Crystal; Symmetry; Case; Method; Softest optical mode frequency at q = 0 (negative if unstable) [1/cm]
NiCuAl2; P-6m2; -; HSE06 hybrid DFT; 113.9
FeB; Pnma; on the lattice of VB; DFT (PBEsol); 108.9
Cu2CdSiS2Se2; Fmm2; at 1 GPa; SevenNet-l3i5 (machine-learned potential); 46.59
TlCdFBr2; P21/m; +1% (001) biaxial strain; r²SCAN+rVV10; 35.89